Simulation summary

Crystal  Symmetry  System  Method  Result
CoFCl  -  sheet  HSE  ionization potential (IP) 7.72 eV
Nb4Mo3Fe  Pmmm  -  MACE-MPA-0 (machine-learned potential)  atomic volume 16.4 A^3/atom
BaO3Sn2  Pca21  -  GGA-PBEsol  incompressibility 29 GPa
Au5In2Sb2  P-3m1  (11-20) slab, t_film = 4.1 Å  GGA-PBEsol  specific surface energy 0.59 J/m2
Co5Fe4Ni7  P2/m  substitutional zinc on the iron site (Zn_Fe) (site 4 of 4), 1 of 8 replaced  GGA-PBEsol  ΔE_sub -0.07 eV
Ba3Ge2Mg  Ibam  (010) slab, t_film = 23.0 Å  SevenNet-0+D3(BJ) (machine-learned potential)  specific surface energy 0.31 J/m2
Rb3MgH5  I4/mcm  potassium substituting for rubidium (8-fold site), site fraction 1/12  HSE  calculated largest eigenvalue gap in the neighborhood of the Fermi level 4.062 eV; calculated E_gap (HOMO-LUMO) 4.062 eV
ordered Ga0.25Al0.75As  R3m  neutral missing arsenic atom (v_As) (site 6 of 8), simulation box of 48 atoms  HSE03  calculated E_gap (HOMO-LUMO) 0.000 eV